DFT results

Crystal; Symmetry; Method; Hole mass (along b) [m_e]; Hole mass (along a) [m_e]; Hole mass (normal to the ab plane) [m_e]
AlSr2NaAs3; C2/m, no. 12; r²SCAN+rVV10; 0.26; 0.53; 30